First-principles data

SiCl3F adsorbed on Ni/Si-terminated NiSi(010) (axes b < a < c) by detailed balance with unit sticking on r²SCAN+rVV10//rev-vdW-DF2 (remark: the same calculation in rev-vdW-DF2 missed its lab check on binding energies) → lg(k$_{des}$/s⁻¹) at T = 200 °C 12.0, lg(k$_{des}$/s⁻¹) at T = 300 °C 12.6, lg(k$_{des}$/s⁻¹) at T = 400 °C 13.0
hexagonal boron nitride, substitutional aluminum on the boron site adjacent to substitutional silicon on the boron site ($\mathrm{Al_{B}}$–$\mathrm{Si_{B}}$), at the measured lattice, charge 0, spin 1/2, about C1 symmetry, nucleus: N with 2 B at 1.42 to 1.44 Å and 1 Si at 1.70 Å, 1.7 Å from the atom with the most spin by r²SCAN on HSE06 geometries → ¹⁴N nuclear quadrupole coupling constant -1.03 MHz, spin density integrated over the atom's Voronoi cell 0.051 electrons
rutile tin(IV) oxide, substitutional osmium on the tin site ($\mathrm{Os_{Sn}}$), charge +1, spin 3/2, about D2h symmetry by PBEsol on HSE06 geometries → total spin-up minus spin-down population of the O atoms 1.04 electrons, total spin-up minus spin-down population of the Os atoms 1.88 electrons, total spin-up minus spin-down population of the Sn atoms 0.09 electrons
cristobalite-like germanium(IV) selenide [#122], substitutional palladium on the germanium site ($\mathrm{Pd_{Ge}}$) by HSE (remark: a charge may not be stable) → maximum stable charge state 2 e, lowest stable charge state -3 e